Q: What does r2SCAN meta-GGA give for amorphous indium gallium oxide (In:Ga = 2:1 in atomic ratio) with interstitial oxygen (at a site where it rests at charge 0 as a peroxide ion, with O bonded to In at 2.12 Å, In at 2.19 Å, and O bonded to In at 2.22 Å, In at 2.25 Å, In at 2.35 Å, Fermi level at the conduction band minimum, against ½O2) (remark: a learned potential made the glass; not checked against measurements, and a related check on crystals missed; one site in one model)?
A: The E^f (q = 0) is 0.71 eV and the E^f (q = -2) is -0.56 eV.

Task: estimate the PBE0-D3(BJ)//ωB97X-D3(BJ) result for the gas-phase dissociation MoO2(OEt) → MoO2 + OEt (remark: not checked against measurements; a structure keeps a stray imaginary mode).
Answer: ΔE_diss(0 K) 4.30 eV

Q: What does HSE06 hybrid DFT give for a Si atom (bonded to 4 O at 1.61 to 1.63 Å; 5.8 Å into the amorphous SiO2 from the interface) in a stack of SiO2-covered Si3N4 (remark: one small model of the interface)?
A: The q_Si (IAO, ground state) is 1.84 e.

Task: estimate the r2SCAN meta-GGA result for Sb substituting for Ga at an intrinsic stacking fault (ISF) on (111) in GaSb (space group F-43m) (charge state 0) (remark: not checked against measurements).
Answer: ΔE_seg (site adjacent to the fault plane, nearest position, negative = segregation favored) -0.220 eV and change in fault energy per 1% of sites, estimated for a dilute random solid solution -3.0 mJ/m²

Q: What does r2SCAN + T-matrix and Boltzmann transport give for Ge on a lattice site (Ge_C) in C (space group Fd-3m) (neutral charge state) (remark: this method missed its lab check)?
A: The defect density threshold for 10% suppression of κph at T = 300 K is 1.4e+18 cm⁻³ and the defect density threshold for 50% suppression of κph at T = 300 K is 2.2e+19 cm⁻³.

Task: estimate the r2SCAN+rVV10//rev-vdW-DF2 result for CH3 adsorbed on Si-terminated Mo5Si3(110) (remark: the same calculation in rev-vdW-DF2 missed its lab check on binding energies).
Answer: free energy of adsorption with harmonic vibrational contributions at 200 °C and 10 Pa -0.99 eV, free energy of adsorption with harmonic vibrational contributions at 300 °C and 10 Pa -0.74 eV and free energy of adsorption with harmonic vibrational contributions at 400 °C and 10 Pa -0.49 eV

Task: estimate the HSE06 hybrid DFT result for a B-for-C substitution neighboring interstitial C (B_C–C_i) in 4H-SiC (4H polytype, charge 0, spin 1/2, on the quasi-cubic site of C, about Cs symmetry, nucleus: B with 1 C at 1.39 Å and 2 Si at 1.87 to 1.90 Å, part of the defect, 1.39 Å from the atom with the most spin) (remark: this charge is never the stable one; in a test radical the isotropic part was over 25% off the all-electron value).
Answer: boron-11 hyperfine tensor eigenvalue closest to zero -5.82 MHz, middle ¹¹B hyperfine tensor eigenvalue (ordered by magnitude) -24.6 MHz, principal ¹¹B hyperfine coupling constant with the largest absolute value -31.4 MHz and core-polarization contribution to the ¹¹B isotropic hyperfine coupling constant -7.59 MHz

Task: estimate the harmonic transition-state theory on r2SCAN+rVV10//rev-vdW-DF2 result for the Langmuir–Hinshelwood step SiCH3* + H* → CH4* + Si* on Si-terminated Mo3Si(110) (remark: the same calculation in rev-vdW-DF2 missed its lab check on barriers).
Answer: log10 of the forward rate constant in site⁻¹ s⁻¹ at 200 °C and unit coverages -7.1, log10 of the forward rate constant in site⁻¹ s⁻¹ at 300 °C and unit coverages -3.5, log10 of the forward rate constant in site⁻¹ s⁻¹ at 400 °C and unit coverages -1.1 and log10(k_rev/s⁻¹) at 300 °C, per site at unit coverages -5.8